At the DFT-HSE06 level, ordered CaAlSi0.5Ge0.5O4F (C2) shows a harmonic average of the effective mass of holes over crystal directions of 2.455 m₀, a Voigt–Reuss–Hill shear modulus of 74.95 GPa, a Hill-averaged Young's modulus of 188.3 GPa, a CaAlSiO4F–CaAlGeO4F mixing energy (C2/c endmembers as reference) of 3.668 meV atom⁻¹, a VRH Poisson's ratio of 0.256 and a longitudinal sound velocity v_l (polycrystalline) of 7.824 km s⁻¹.
According to GAM, ordered Ga0.5Al0.5P0.25Sb0.75 (Pmm2) has a bulk modulus of 48 GPa.
According to r2SCAN+D3(BJ), the (010) surface of ZnP2 (Pna21) (7.6 Å film) (remark: doubtful) has a vacuum work function of 5.2 eV.
At the BEEF-vdW level, the (100) facet of Ta4Ir intermetallic (I4/m) (7.1 Å slab) (remark: doubtful: it includes the strain energy of another functional's geometry) shows a surface energy γ of 2.8 J/m2.
At the DFT-PBEsol level, CoNiCu2 (R3m) shows a C12 of 141.2 GPa, a C13 of 111.7 GPa, a C33 of 351.3 GPa, a C44 of 68.74 GPa, a highest spin magnetic moment among all atomic sites of 1.653 μ_B and a VRH Poisson's ratio of 0.316.
According to DFT (LDA), Bi substituting for Pb (site 2 of 2) in RbNaPb2As2 (P3m1) (1 in 8) (remark: doubtful) has a substitution energy of 0.5 eV.
At the B1WC level, antimony at the carbon position (Sb_C) in trigonal silver fulminate (AgCNO) (R-3) (1/6 substitution) (remark: doubtful: a hybrid seldom loses a moment, so this one has probably kept a false state from its start) shows a computed width of the largest electronic gap close to E_F of 0.810 eV, a computed electronic gap between occupied and empty levels of 0.000 eV, a total magnetic moment per cell of 0.000 μ_B and a highest spin magnetic moment among all atomic sites of 0.001 μ_B.
At the r2SCAN+rVV10 level, bismuth at the silicon position (Bi_Si) in cubic CaO3Si perovskite (1/8 substitution) shows a total magnetic moment per cell of 0.926 μ_B and a highest spin magnetic moment among all atomic sites of 0.156 μ_B.